First-principles data

At the HSE06 level, 2H-CuAlO2 (space group P63/mmc) shows a calculated bandgap energy of 3.5 eV.

According to PBE0@PBE, BaMgTe4 (space group P21/c) has a calculated bandgap energy of 2.3 eV.

According to GW (G₀W₀@PBE), Ga4Al2P5As (space group Cm) (under biaxial strain of +2% in the (001) plane, other dimensions fixed) has a calculated bandgap energy of 2.0 eV.

According to LDA, Al2PAs (space group P-4m2) has a calculated bandgap energy of 1.1 eV.

According to GW (G₀W₀@PBE), BaCO3 (space group R3m) has a calculated bandgap energy of 6.6 eV.

At the GLLB-SC level, InGaAl2N4 (space group Pm) (uniaxial strain ∥ [100]: +0.75%) shows a calculated bandgap energy of 2.9 eV.

At the PBE level, Sc3V3Tl2C2 (space group P-4m2) (+0.5% biaxial strain in the (110) plane) shows a calculated bandgap energy of 0.0 eV.

At the GW (G₀W₀@PBEsol) level, GaN (uniaxial strain ∥ [1-100]: +2.4%) shows a calculated bandgap energy of 2.9 eV. When unstrained GaN (P63mc) is measured, the band gap is 3.39 eV (300 K).